hexagonal Fe2 Ga3 Ti3 (P-62m, #189), (0001) facet, top layer Fe2Ga3, then 3 Ti and, on the other side, top layer 3 Ti, then Fe2Ga3; DFT-r2SCAN; average surface energy 1.68 J/m^2; mean surface stress (f_xx + f_yy)/2 (tension positive) 1.6 N/m